Calculated properties

Q: What does r2SCAN meta-GGA give for Sc7B2N5H2 in R3m?
A: The magnetic moment per atom is 0.00 Bohr magnetons per atom.